DFT results

According to HSEsol, ZnMgSe2 (010) (Pmc2_1, no. 26) (film thickness 14.2 Å) has a calculated minimum direct energy gap of 2.972 eV. At the HSE12s+SOC level, the (100) surface of In2Ga2AlAs5 (I-4m2) (4.1 Å film) shows a calculated minimum direct energy gap of 2.051 eV. At the hybrid DFT (HSE06) level, the (010) surface of Sr2Bi2O2S3 (C2/m) (4.0 Å film) shows a calculated minimum direct energy gap of 3.667 eV. At the hybrid DFT (HSE06) level, Zn4SSe2Te (11-20) (R3m, no. 160) (film thickness 10.0 Å) shows a calculated minimum direct energy gap of 2.500 eV.